Simulation summary

With r²SCAN+rVV10, we obtain for a sheet of PbSnSe2 (space group R3m) (2 layers) a calculated band gap Eg of 0.00 eV.
With vdW-DF-cx, we obtain for a neutral cadmium vacancy in CdPb2S3 (space group P-3m1, no. 164) (24-atom host supercell, chemical potentials taken from the elemental phases) (remark: doubtful: it includes the strain energy of another functional's geometry) a defect formation enthalpy ΔHf of 2.46 eV.
With r²SCAN+rVV10, we obtain for a (110)-oriented surface of SnPb4S5 (space group I4/m, no. 87) (t_film = 19.7 Å) a conduction band minimum below the vacuum level of 3.50 eV.
With MACE-MPA-0 (machine-learned potential), we obtain for Ir2BiO6 (space group P-31m) (remark: not the ground state) a V/N of 13.4 Å^3/atom.
Calculations on Zn3Ni2Ca (space group P6/mmm, no. 191) with r2SCAN (remark: doubtful) yield an electronic density of states near the Fermi level (within about 0.4 eV) of 0.436 states/eV per atom.
With PBEsol, we obtain for a neutral copper vacancy (2-fold site) in ordered CuIn0.75Al0.25O2 (space group C2/m, no. 12) (32-atom host supercell, chemical potentials taken from the elemental phases) a defect formation enthalpy ΔHf of 1.13 eV.
Calculations on ruthenium substituting for tantalum in L12 Co3Ta (1 of 8 replaced) with r2SCAN yield a length of lattice vector a of 3.591 Å, a doped-site bond distance d_avg, averaged over the 12 nearest neighbours of 2.485 Å and a relative change in volume per atom of -0.794 %.
With r2SCAN, we obtain for a neutral phosphorus vacancy (next to 4 Ga) in ordered Ga0.75Al0.25P0.5Sb0.5 (space group Amm2, no. 38) (32 atoms/cell) a mean outward displacement of first-shell atoms from the defect site of -0.221 Å and a largest atomic shift in the host crystal of 0.378 Å.
With MACE-MPA-0 (machine-learned potential), we obtain for a neutral Fe-on-Pt antisite (next to 11 Fe and 1 Mn) in MnFe8Pt2Pd (space group Pm) (24-atom cell, from the pure elements) (remark: not the ground state) a defect formation enthalpy ΔHf of 0.99 eV.
Calculations on selenium substituting for sulfur (4-fold site) in Rh3S8 (space group R-3, no. 148) (1 of 24 replaced) with LDA (remark: doubtful: it includes the strain energy of another functional's geometry) yield a substitutional energy of 0.44 eV.
Calculations on a (100)-oriented surface of Bi2IrSc4 (space group I4/mcm, no. 140) (t_film = 11.0 Å) with r2SCAN yield an electronic density of states near the Fermi level (within about 0.2 eV) of 0.607 states/eV per atom.
With r2SCAN, we obtain for IrMnZrSi (space group F-43m, no. 216) a V/N of 14.3 Å^3/atom.
Calculations on a neutral Ga vacancy in Ca2Pt2GaSn3 (space group Cm) (32-atom cell, from the pure elements) with PBEsol yield a defect formation enthalpy ΔHf of 1.25 eV.
Calculations on Sn substituting for Mg in MgAl2O4 (space group Cmcm) (1 in 6) with LDA (remark: doubtful: it includes the strain energy of another functional's geometry) yield a substitutional energy of 6.25 eV.
With AM05, we obtain for Cu substituting for Al in B2 PdAl (space group Pm-3m) (1 in 16) an electronic density of states near the Fermi level (within about 0.4 eV) of 0.324 states/eV per atom.
With PET-OMat-S (machine-learned potential), we obtain for Co3SiGe2 (space group P-3m1) a polycrystalline shear modulus in the Voigt-Reuss-Hill approximation of 22.38 GPa, an E_VRH of 64.15 GPa, a highest zone-center phonon frequency of the computed cell of 269.4 cm-1, a mixing enthalpy with respect to Pm-3m CoSi and Pm-3m CoGe of 26.42 meV atom⁻¹, a VRH Poisson's ratio of 0.433 and a speed of sound (longitudinal, polycrystalline) of 4.838 km/s.